DFT results

DFT (PBEsol) predicts that Al-site Fe (Fe_Al) (site 2 of 7) in MoAl4 [Cm] (1 of 24 replaced) has a density of states within about 0.4 eV of the Fermi level of 0.389 states/eV per atom, a spin polarisation near the Fermi level of 2.93 %, a net spin moment of the cell of 3.249 μB and a largest spin moment on one atom of 2.655 μB. DFT (r2SCAN) predicts that the neutral Au vacancy (V_Au) (site 1 of 3) in Au5Zn4Ge [P4/mmm] (supercell of 40 atoms) has a density of states within about 0.4 eV of the Fermi level of 0.244 states/eV per atom. HSE03 predicts that Mo8MgAl39 [C2] has a density of states within about 0.4 eV of the Fermi level of 0.160 states/eV per atom. DFT-LDA gives Ir-site Co (Co_Ir) in A15 Cr3Ir (25% Co doping) a density of states within about 0.4 eV of the Fermi level of 1.277 states/eV per atom. rVV10 predicts that the neutral Mo vacancy (V_Mo) (site 1 of 3) in ordered W0.25Mo0.75S0.5Te1.5 [Pm] (supercell of 24 atoms) has a density of states within about 0.4 eV of the Fermi level of 0.467 states/eV per atom. DFT-LDA predicts that CoAg3Ti4 [C222] has a density of states within about 0.4 eV of the Fermi level of 1.248 states/eV per atom. HSE03 gives S substituting for Cl in BaBi4O6Cl2 [I4/mmm] (1 in 4) a density of states within about 0.4 eV of the Fermi level of 0.320 states/eV per atom. hybrid DFT (HSE06) gives Hf2Co5B4 [Fmmm] a density of states within about 0.4 eV of the Fermi level of 0.226 states/eV per atom. r2SCAN-L gives SrPbAl2O6 [Fm-3m] a density of states within about 0.4 eV of the Fermi level of 0.629 states/eV per atom. TM predicts that the neutral Sr vacancy (V_Sr) in ordered Ba0.5Sr0.5AgZn [P-3m1] (supercell of 24 atoms) has a density of states within about 0.4 eV of the Fermi level of 0.661 states/eV per atom. DFT (PBEsol) predicts that P substituting for S in V2CS [R-3m] (1 in 7) has a density of states within about 0.4 eV of the Fermi level of 0.642 states/eV per atom. DFT (PBEsol) predicts that Ta substituting for Sr (next to 6 Ba and 8 Sr) in Ba3Sr4 [I4/mmm] (1 in 20) has a density of states within about 0.4 eV of the Fermi level of 1.502 states/eV per atom. DFT (PBEsol) predicts that BeCdPb2As4 [I-42m] has a density of states within about 0.4 eV of the Fermi level of 0.175 states/eV per atom. hybrid DFT (HSE06) gives Sn-site Cd (Cd_Sn) in PdAuSn4 [P4/mmm] (12.5% Cd doping) a density of states within about 0.4 eV of the Fermi level of 0.330 states/eV per atom. hybrid DFT (HSE06) predicts that Ti2CoAl3 [P63/mmc] has a density of states within about 0.4 eV of the Fermi level of 0.339 states/eV per atom, a spin polarisation near the Fermi level of -11.05 % and a largest spin moment on one atom of 1.694 μB. DFT (r2SCAN) gives a neutral Ga antisite on the La site (Ga_La) in La2Rh4GaSn3 [P-4m2] (supercell of 30 atoms) a density of states within about 0.4 eV of the Fermi level of 0.542 states/eV per atom.